InAlGa2As4 in No. 38 / HSE06 / lowest optical-branch frequency at the BZ center (negative for an imaginary mode) 52.13 cm-1
D022 NbGa3, uniaxially strained by +1.6% along [001] / PET-OMat-S (machine-learned potential) / total energy per atom referenced to zero strain 2.934 meV atom⁻¹ / tension-positive uniaxial stress 3.569 GPa
hexagonal MoTe2, under uniaxial strain of +2.25% in the [1-100] direction, other dimensions fixed / HSE12s / computed VBM–CBM gap 0.99 eV [lab value: unstrained MoTe2 (P63/mmc): band gap = 1.0 eV (indirect, bulk)]
Rb2CrH5 in No. 123 / optPBE-vdW (remark: not the ground state) / mean atomic volume 18.2 Å³ per atom
InCu2Sn4 in R-3m, +2% biaxial strain in the (11-20) plane, other dimensions held / PBEsol / computed VBM–CBM gap 0.00 eV
RbReCl6 in R-3 / rev-vdW-DF2 (remark: doubtful: it includes the strain energy of another functional's geometry) / formation enthalpy -1.14 eV per atom
K3LuBrCl5 in No. 1 / PET-MAD-S 1.6 (machine-learned potential) (remark: without LO-TO splitting) / highest Γ-point phonon frequency 256 cm-1
HgZn4Se4Te in No. 44 / PBEsol / incompressibility 59 GPa
AlB2 in No. 191 / LDA / N(E) within ~0.2 eV of E_F 0.121 states/eV per atom
Nb4Co3Ir5 in P2/m / HSE06 (remark: doubtful) / formation enthalpy -0.36 eV per atom
LaAgAl6 in No. 123 / PET-OMat-S (machine-learned potential) / formation enthalpy -0.24 eV per atom
1T-NbSe2, sheared by +5.4% between the [11-20] and [0001] axes / vdW-DF-cx / N(E) within ~0.2 eV of E_F 0.559 states/eV per atom / Fermi-surface average of v_F 5.011 10⁵ m/s / total energy per atom referenced to zero strain 4.136 meV atom⁻¹ / shear stress component 1.145 GPa
CaMgSe2 in No. 123 / r2SCAN / average electron effective mass 0.29 m_e
ScHfAu2 in No. 139, using the ScHfIr2 cell parameters / r2SCAN / computed VBM–CBM gap 0.00 eV
BeCdHg2Te4 in No. 111 / r2SCAN / mass density 6.754 g cm⁻³ / mean NN distance 2.620 Å / unit-cell edge length a 6.344 Å / lattice parameter c 6.311 Å / mean bond length between the Be site and its 4 nearest neighbours 2.491 Å
TiAs in No. 187 / HSE06 / magnetization M 0.46 μB per atom
RbNa2CuO2 in I4mm, on the lattice of KNa2CuO2 / r2SCANh / computed VBM–CBM gap 3.02 eV
Ti2Se in No. 194, using the Hf2Se cell parameters / PBEsol (remark: doubtful) / ab-plane electron-phonon resistivity at 300 K 89.36 uOhm cm / c-axis resistivity due to electron-phonon scattering at 300 K 409.2 uOhm cm / total EPC strength λ 0.239 / electron mean free path (EMFP) at 300 K 2.677 nm
CsRb5Cl2Br4 in No. 12 / HSE12 / directional harmonic mean hole mass ⟨1/m_h*⟩⁻¹ 1.854 m_e / Voigt–Reuss–Hill shear modulus 6.84 GPa / modulus of elasticity (Hill average) 17.46 GPa / highest Γ-point phonon frequency of the simulation cell 111.0 cm-1 / energy relative to the composition-weighted average of Cs3ClBr2 and Rb3ClBr2 in their Immm forms 2.705 meV atom⁻¹ / VRH Poisson's ratio 0.276
TaNbInC in No. 164 / SCAN / N(E) within ~0.2 eV of E_F 0.413 states/eV per atom
Au3Si in No. 140, using the Ir3Si cell parameters / PBEsol / N(E) within ~0.2 eV of E_F 0.358 states/eV per atom
HfTe2 in No. 186, +2% (0001) biaxial strain, out-of-plane dimension fixed / r2SCAN+rVV10 / total energy per atom referenced to zero strain 6.537 meV atom⁻¹ / mean in-plane normal stress in the tension-positive convention 1.710 GPa
δ-AuSn, biaxial ε_∥ = -1.2%, (0001) plane / r2SCAN / N(E) within ~0.2 eV of E_F 0.319 states/eV per atom / Fermi-surface average of v_F 11.95 10⁵ m/s / total energy per atom referenced to zero strain 3.407 meV atom⁻¹ / mean in-plane normal stress in the tension-positive convention -1.965 GPa
VPd5 in No. 65 / PBEsol / incompressibility 210 GPa
Hg4Zn4Se3S5 in No. 1 / LDA / computed VBM–CBM gap 0.32 eV
MAX-phase Ti2AlN, sheared by +2.25% between the [0001] and [11-20] axes / PET-OMAD-S (machine-learned potential) / total energy per atom referenced to zero strain 2.148 meV atom⁻¹ / shear stress component 2.397 GPa
TlMgInI2Br4 in No. 5 / PBEsol / mean atomic volume 34.9 Å³ per atom
Sr2AuAl in No. 160 / AM05 / N(E) within ~0.2 eV of E_F 0.855 states/eV per atom / Fermi-surface average of v_F 3.534 10⁵ m/s
RuNO2F6 in No. 65, at 1.5 GPa / rVV10 (remark: doubtful: it relaxed to a cell whose proportions differ from the given one's by over 8%) / maximum spin magnetic moment on a single atom 1.758 Bohr magnetons
Rb2K2Sr3CaBi4 in Fmm2 / r2SCAN / average electron effective mass 0.19 m_e
MgScCuZn in No. 216 / PBEsol / mean atomic volume 16.3 Å³ per atom
Ir2Ru in No. 71 / PBEsol / mean atomic volume 13.8 Å³ per atom